Simulation summary

compound	space group	system	functional	remark	resistivity at 300 K [μΩ cm]
PdZnAgCu	#99	-	GGA-PBEsol	-	5.2
W2Nb	Cmmm	-	r²SCAN	-	4.2
YAuZnIn	#216	-	r²SCAN	-	15.2
IrRh$_{2}$Pt	#119	-	r²SCAN	-	7.9
HfNb$_{2}$TaN$_{4}$	#156	-	r²SCAN	-	37.8
Ba$_{2}$AlSi	#38	-	r²SCAN	doubtful	208.8
CaLaPdZn	#216	lattice parameters set to CaLaPdAu values	r²SCAN	-	30.8
Pt3Zn	I4/mmm	on the lattice of Ir3Zn	GGA-PBEsol	-	25.8
Pd$_{2}$AgZn$_{6}$	#189	-	r²SCAN	-	10.5
Ti$_{4}$InO$_{2}$S	#187	-	GGA-PBEsol	-	74.8
SrRuIrSi2	I-4m2	-	r²SCAN	-	21.6
CaCu$_{2}$Sn	#166	lattice parameters set to CaPd$_{2}$Sn values	r²SCAN	-	21.4